formula; system; method; remark; result
the aqueous cleavage of the Ga-N bond of Ga(OH)2(H2O)-NHGa(OH)2(H2O) (a cluster model of GaN) by acid hydrolysis with H3O⁺; 3 further explicit waters, etchant at 1 mol/L, hydrolysis; PBE0-D3(BJ)/SMD//B3LYP-D4; "this method missed its lab check; the change with temperature is unreliable; the metal has fewer neighbors than in many solids, so may react far more easily than its film; the metal may hold too few waters; ωB97M-V's barriers on metals are below measured ones; forms with a further bridge, which can be much lower, were left out"; "log10 of the Eyring rate constant per bond (s⁻¹) at 80 °C and 1 M etchant 3.9; log10 of the Eyring rate constant per bond (s⁻¹) at 160 °C and 1 M etchant 5.0"
wurtzite Al0.67Sc0.33N with La on 16.7% of the cation sites; (0001) film at -3% biaxial strain, one quasi-random Al24Sc16La8N48 cell, single domain; r2SCAN; the same calculation in r2SCAN+rVV10 missed its lab check; effective piezoelectric coefficient d33,f of a clamped film along the film normal 8.44 pm/V
Cu2O(100) slab with 5.6 bridge-bonded OH per nm² (native Cu oxide model); dicarbonyl(cyclopentadienyl)(ethyl)ruthenium adsorbed, at a gas pressure of 10 Pa, in a 1.43 nm² simulation cell; transition-state theory on rev-vdW-DF2//r2SCAN+rVV10; not checked against measurements; log₁₀ of the equilibrium fractional surface coverage of the undissociated molecule at 250 °C, reactions excluded -8.3
SiClCH3* → SiCH3* + Cl* step on ruthenium/silicon-terminated CsCl-type RuSi(110); -; optB88-vdW//rev-vdW-DF2; not checked against measurements; reaction energy relative to isolated adsorbed species, without coadsorbate interactions 0.55 eV
amorphous Al2O3 with 7.2 OH per nm²; "reaction O-[C6H15Si]* + MoCl5 → O-MoCl4* + [C6H15Si]Cl at a full inhibitor layer of butyl(dimethylamino)dimethylsilane (bound by SiMe2(nBu)(NMe2) + H* → SiC6H15* + C2H7N; 2.7 per nm²), less one molecule per cell,, 1.11 nm² cell, gas at 10 Pa"; transition-state theory on r2SCAN+rVV10; "not checked against measurements; from a constrained structure, not a true saddle; one patch of a glass that a learned potential made; the reference layer relaxed to a lower form; the slab has a lower form; the true top may be higher; with estimated vibrations"; "log10 of the frequency factor for reaction of the adsorbed molecule in s⁻¹ at 400 °C 13.2; decadic logarithm of the rate coefficient in s⁻¹ for reaction out of the adsorbed state at 400 °C 0.2"
gaseous CoF(CO)3; name: tricarbonylfluorocobalt; binary-encounter-Bethe (BEB) theory on Hartree-Fock orbitals with an ωB97M-V threshold; "not checked against measurements; Hartree-Fock's electronic state may differ from DFT's; a ground state's spin is unsure"; "peak value of the total electron ionisation cross-section Q_ion 10.6 Å²; peak position of the electron-impact ionization cross section 113 eV"
F_O in amorphous In-Ga-Zn-O (In:Ga:Zn = 4:1:1); O site coordinated by one Ga (2.00 Å), one Zn (2.07 Å) and two In (2.27, 2.30 Å) in the pristine host, Fermi level at CBM, relative to ½F2 and ½O2; r2SCAN; "a learned potential made the glass; not checked against measurements; one site in one model"; formation energy at charge +1 -1.86 eV
adsorbed CH3C(CH3)N on Mo(321); -; rev-vdW-DF2; this method missed its lab check; ΔE_form with CH4, NH3 and H2 gases as the energy reference 0.78 eV